DFT results

| crystal | case | method | remark | ⁶⁷Zn quadrupolar coupling constant C_Q [MHz] | electric field gradient asymmetry parameter |
|---|---|---|---|---|---|
| non-crystalline InGaZnO4 formed by cooling at 3 kelvin per picosecond | Zn atom (bonded to 4 O; 2.44 Å from the defect) at interstitial H (charge +1; as a hydroxyl; nearest metals Zn at 2.4 Å, In at 2.7 Å, Zn at 2.9 Å, Ga at 3.0 Å and Zn at 3.0 Å) | r2SCAN | such values missed their lab check; a learned potential made the glass; includes a lasting rearrangement of the glass; the sign means little, as η is near 1 | -7.4 | 0.97 |